Calculated properties

SrW2P2 [I4/mmm]; GGA-PBE; formation enthalpy -0.46 eV atom⁻¹